Computed values

Formula; System; Method; Remark; ΔE of reaction with adsorbates at infinite separation [eV]
CH3CH2OH(ads) → CH2CH2OH(ads) + H(ads) on Ir(111) at a PF3 precoverage of 2.9 nm⁻²; surface cell area 1.03 nm²; r2SCAN+rVV10//rev-vdW-DF2; not checked against measurements; -0.28